Simulation summary

Calculations on a free-standing HfO2 slab (parent phase: polar orthorhombic Pca21, orientation: (111), cation layers: 5) (polar direction [001], 1×2 periodicity, OH⁻/H⁺ adsorbed on the positive/negative surface, 3 of each ion per 90 Å² cell) with r2SCAN on r2SCAN+rVV10 geometries (remark: not checked against measurements; sensitive to the arrangement of H) yield a vacuum-level shift on going from the negatively to the positively polarised face of 1.00 eV.
Calculations on a free-standing (001) film of 6 cation layers cut from polar orthorhombic (Pca21) ZrO2 (polar axis c, with 2 NH3 taken up on each face per 27 Å² cell, faces named by its polarization as cut) with r2SCAN on r2SCAN+rVV10 geometries (remark: not checked against measurements; the film left that phase as it relaxed, and what it became depends on the search; sensitive to the arrangement of H) yield a vacuum-level shift on going from the negatively to the positively polarised face of 0.00 eV.